Calculations on InMo3Te3 (P63/m) with r2SCAN+rVV10 yield a shear modulus of elasticity of 25 GPa and a Young's modulus (Y) of 63 GPa.

Calculations on beta-AgGaO2 with r²SCAN yield a shear modulus of elasticity of 16 GPa and a Young's modulus (Y) of 46 GPa.

Calculations on BiO2 (F-43m) with r²SCAN yield a shear modulus of elasticity of 57 GPa and a Young's modulus (Y) of 144 GPa.

Calculations on Zr30BeIn4CBi18 (P-31m) with r²SCAN yield a shear modulus of elasticity of 55 GPa and a Young's modulus (Y) of 140 GPa.

With r2SCAN+rVV10, we obtain for Nb2MoO8 (Cmcm) a shear modulus of elasticity of 52 GPa and a Young's modulus (Y) of 140 GPa.

With r²SCAN, we obtain for Na23Nb8O32 (P1) a shear modulus of elasticity of 44 GPa and a Young's modulus (Y) of 109 GPa.

With r²SCAN, we obtain for MoO3 (Pc) a shear modulus of elasticity of 30 GPa and a Young's modulus (Y) of 81 GPa.

Calculations on BeCO3 (R-3c) with r²SCAN yield a shear modulus of elasticity of 69 GPa and a Young's modulus (Y) of 182 GPa.

With r²SCAN, we obtain for Zn23Be2S24 (Cm) a shear modulus of elasticity of 36 GPa and a Young's modulus (Y) of 94 GPa.

With r2SCAN+rVV10, we obtain for CeZnAsN (P4/nmm) a shear modulus of elasticity of 46 GPa and a Young's modulus (Y) of 117 GPa.

Calculations on Sn3Ge5S12 (P21) with r²SCAN yield a shear modulus of elasticity of 9 GPa and a Young's modulus (Y) of 23 GPa.

With r²SCAN, we obtain for Sr7ZnIr16O48 (P31m) a shear modulus of elasticity of 36 GPa and a Young's modulus (Y) of 96 GPa.